First-principles data

When Y diffusion by exchange with a vacancy in MoP in P6̄m2 (on the Mo sublattice, in a pair with one Mo vacancy) is calculated with PBEsol on r²SCAN geometries (remark: not checked against measurements; a structure wasn't relaxed in its final electronic state), the vacancy–solute binding energy, positive for attraction is 0.21 eV.

We ran r2SCAN on an O atom (bonded to 1 In and 3 Ga; 3.14 Å from the defect) at an O vacancy holding one H (charge -1; as H on metal; the missing O was bonded to 2 In, 1 Ga and 1 Zn; nearest metals In at 1.8 Å, Zn at 1.9 Å, Ga at 2.3 Å, In at 2.6 Å and Zn at 3.0 Å) in a-InGaZnO₄ (remark: such values missed their lab check; a learned potential made the glass; it may ionize in a larger cell; metals trap two of the electrons, and in HSE06 such forms are almost never as stable as charge +1) and found that its ¹⁷O QCC (C_Q) is -2.94 MHz and its η_Q is 0.76.

When dissociative electron capture by gaseous TaF₅(AsH₃) to give TaF₄(AsH₃) + F⁻ is calculated with CCSD(T)//ωB97X-D3(BJ) (remark: not checked against measurements), the thermochemical reaction threshold ΔE(0 K) is 2.86 eV.

We ran HSE06 on r²SCAN+rVV10 geometries on wurtzite-structure AlN containing 4.17 at.% indium and 4.17 at.% gadolinium relative to total cations (σ = 0, Al₄₄In₂Gd₂N₄₈ SQS (one configuration), lowest path found for P reversal of 48 f.u., no constraint on the path) (remark: not checked against measurements) and found that its transition-state energy for polarization switching, relative to the initial polar state is 79.0 meV per formula unit.

We ran r2SCAN on a S-on-O substitution next to a Ta-on-Hf substitution in monoclinic HfO₂ (+1 charge state, on the oxygen site with 3 hafnium neighbors between 2.04 and 2.14 Å) (remark: such values missed their lab check) and found that its average initial-state O 1s core-level shift (CLS, binding-energy scale) from pristine bulk for 2 atoms in the shell 3.4 Å from the defect center, lower in value of the shell's 2 environments is 0.13 eV, its O 1s BE shift vs. defect-free bulk in the initial-state approximation (single atom 3.4 Å from the defect centre, higher-valued of 2 environments at this distance) is 0.21 eV, its initial-state O 1s ΔBE referenced to the defect-free host (1 atom, distance to defect center 3.8 Å, algebraic minimum over 2 nonequivalent sites at that distance) is 0.06 eV, its O 1s BE shift vs. defect-free bulk in the initial-state approximation (single atom 3.8 Å from the defect centre, higher-valued of 2 environments at this distance) is 0.22 eV and its initial-state ΔBE(O 1s) vs. defect-free crystal (single atom at r = 4.9 Å from defect center) is 0.33 eV.

We ran rev-vdW-DF2 on the reaction BH3* → BH2* + H* on Mo(110) precovered with 2.3 acac per nm² (1.75 nm² cell, acac: acetylacetonate) (remark: not checked against measurements; the layer rearranges into a higher form than its reference, and a lower one may exist; the layer has a lower arrangement that the search missed) and found that its energy of reaction with all species adsorbed separately is 0.00 eV.

When GaP (F-43m) with Ge replacing 1.56% of the P atoms (3.9×10²⁰ cm⁻³) (neutral dopants in a periodic supercell, undoped r2SCAN lattice parameters, without SOC) is calculated with TASK on r²SCAN geometries (remark: not checked against measurements; the mass is rough, as the band is strongly mixed), the zone-folding-corrected Fermi velocity ratio v_F(doped)/v_F(undoped band) is 0.87.

We ran RPBE on r²SCAN geometries on Pt dissolved in Al₃Ru₂ in I4/mmm (Δμ_i ≤ 0 and vacancy E_f ≥ 0 as the only bounds on the rich limits, no limits from other compounds) (remark: the same calculation in r2SCAN missed its lab check; this route is in doubt) and found that its Q (V_Ru mechanism, equilibrium, Ru-rich, from the most stable site) is 5.28 eV, its Q (V_Al mechanism, equilibrium, Ru-rich, from the most stable site) is 3.47 eV, its Q (V_Ru mechanism, equilibrium, Al-rich, from the most stable site) is 3.60 eV and its Q (V_Al mechanism, equilibrium, Al-rich, from the most stable site) is 7.40 eV.